First-principles data

tetragonal BaCuFeO₅Tm (space group No. 99) (couplings: orders-hse06, transition: Néel, kelvin: 300) was studied in HSE06 fit to orders, Monte Carlo (remark: classical, and 732 K with the quantum factor), where its Néel temperature by the fit to orders in HSE06 equals 331 K.

Within r2SCAN, Mg2TaO4 (space group P3m1) is found to have a magnetic moment of 0.00 μB per atom.

orthorhombic EuS₆Ta₂ (space group No. 60) was studied in r2SCAN, where its formation energy equals -1.35 eV per atom.

Within r²SCAN+rVV10, SnMo2Se5 (space group P21) is found to have a formation energy of -0.66 eV per atom.

Within r²SCAN+rVV10, trigonal B₁₃O₆S₉(0001) (space group No. 143) is found to have a surface energy of 0.14 J/m².

Within r2SCAN, cubic FeLiRh₂ (space group No. 225) is found to have a magnetic moment of 0.00 μB per atom.

trigonal O₉ReSr₃Ti₂ (space group No. 164) was studied in r²SCAN+U, where its bulk modulus equals 192 GPa.

orthorhombic Cs₂Ge₄Mg (space group No. 56) was studied in r2SCAN, where its density equals 3.50 g/cm³, its energy above competing phases equals 77 meV/atom and its cohesive energy equals 2.86 eV/atom.

rhombohedral AlAsGaP (space group No. 160) was studied in r2SCAN, where its calculated band gap equals 1.69 eV.

triclinic AlB₃Ga₂ (space group No. 2) (no spin) was studied in r2SCAN, where its formation energy equals 0.07 eV per atom.

Within r2SCAN, hexagonal Ba₅O₁₈Tc₆ (space group No. 187) is found to have a volume of 13.7 Å³ per atom.

tetragonal LaO₂Zn (space group No. 99) was studied in r2SCAN, where its magnetic moment equals 0.00 μB per atom.

Within r2SCAN, orthorhombic Au₅Cs₄Rb (space group No. 63) is found to have a formation energy of -0.37 eV per atom.

hexagonal CoFeP (space group No. 189) was studied in r²SCAN with spin-orbit coupling in second variation, where its orbital moment of the most magnetic atom in r2SCAN equals 0.035 μB.

orthorhombic Mg₂NNbO₅Ti (space group No. 61) was studied in r2SCAN, where its density equals 4.33 g/cm³, its energy above competing phases equals 46 meV/atom and its cohesive energy equals 6.12 eV/atom.

Measurements on BiFeO3 (perovskite) find a saturation moment per atom of 0.01 μB (in a saturating field, 5 K, weak ferromagnetism of canted antiferromagnet, epitaxial film, SQUID magnetometry). R-phase bismuth ferrite was studied in r²SCAN+U+rVV10, where its magnetic moment equals 0.00 μB per atom.

triclinic IrNi₂O₅ (space group No. 2) was studied in r²SCAN+U, where its density equals 8.01 g/cm³, its energy above competing phases equals 77 meV/atom and its states at Fermi level equals 0.29 per eV per atom.

Within r²SCAN+U+rVV10, trigonal BiNi₃O₆ (space group No. 163) is found to have a volume of 10.7 Å³ per atom.

orthorhombic CoIn₃Ni (space group No. 21) was studied in LDA, where its formation energy equals -0.09 eV per atom.

Within r²SCAN+rVV10, monoclinic Bi₈FeRh₃ (space group No. 8) is found to have a shear modulus of 43 GPa and a Young's modulus of 110 GPa.

Experimentally, GeS2 (orthorhombic, Fdd2) has a density of 3.01 g/cm³. GeS2 (space group I-4) was studied in HSE06, where its calculated least direct gap equals 3.92 eV, its density equals 1.45 g/cm³ and its energy above competing phases equals 18 meV/atom.

monoclinic BiCoGeO₅ (space group No. 14) was studied in r²SCAN+U+rVV10, where its magnetic moment equals 0.00 μB per atom.

Within r2SCAN, tetragonal As₅Cu₂KLiMn₅ (space group No. 129) is found to have a density of 5.11 g/cm³, an energy above competing phases of 41 meV/atom, a cohesive energy of 3.37 eV/atom and a states at Fermi level of 0.29 per eV per atom.

trigonal In₃O₃Sc (space group No. 164) was studied in r2SCAN, where its volume equals 16.6 Å³ per atom.